[GGA-PBEsol] SrCaSb2O2Se3 (Cm) (remark: doubtful: the cell and its end members may not have kept one structure): energy of mixing from Ca2Sb2O2Se3 and Sr2Sb2O2Se3 in the C2/m structure = 2.811 meV/atom